Calculated properties

Compound; Symmetry; Case; Theory; Remark; Result
Ga3LuO6; Cm, #8; -; rSCAN; -; effective mass of electrons 0.29 m0
Mn2PSbS6; -; free-standing 2D crystal; PBE; doubtful; EA 4.76 eV